Simulation summary

vdW-DF-cx gives Bi$_{Ti}$ in TiC$_{2}$O$_{6}$ in No. 14 (1 in 4) a M$_{tot}$ per cell of 1 μB and a maximum atom-resolved spin moment of 0.129 μB.

mBJ gives Sn substituting for Sb in CsLi2Sb in Pmmn (1 in 8) a M$_{tot}$ per cell of 1 μB and a maximum atom-resolved spin moment of 0.365 μB.

TASK gives P substituting for Mg (site 1 of 2) in β-MgMoO4 in C2/m (25% P) a M$_{tot}$ per cell of 1 μB.

MS1 gives Ir$_{Al}$ in zinc-blende AlP in No. 216 (1 in 27) (remark: doubtful) a M$_{tot}$ per cell of 0.247 μB and a maximum atom-resolved spin moment of 0.091 μB.

optB88-vdW gives Hg$_{Ag}$ in AgAlTe$_{2}$ in No. 122 (1 in 8) (remark: doubtful) a M$_{tot}$ per cell of 0.399 μB and a maximum atom-resolved spin moment of 0.105 μB.

r2SCAN+D3(BJ) predicts that neutral H$_{i}$ in CuZrBr$_{6}$ in No. 5 (32-atom cell) has a M$_{tot}$ per cell of 3 μB and a maximum atom-resolved spin moment of 0.469 μB.

LDA gives neutral V$_{As}$ (next to 3 Al and 1 In) in InAl$_{5}$As$_{6}$ in No. 5 (48-atom cell) (remark: doubtful) a M$_{tot}$ per cell of 0.002 μB and a maximum atom-resolved spin moment of 0.000 μB.

r2SCAN predicts that Ta$_{Cd}$ in CdSiP$_{2}$ in No. 122 (1 in 10) has a M$_{tot}$ per cell of 1 μB and a maximum atom-resolved spin moment of 0.437 μB.